When ordered InP0.75Sb0.25 (R3m) (on the lattice of In4As3Sb) is calculated with r2SCAN (remark: without LO-TO splitting), the top zone-centre optical mode is 297 cm^-1.
We ran PBEsol on TiNbMoCu (F-43m) (remark: without LO-TO splitting) and found that its top zone-centre optical mode is 237 cm^-1.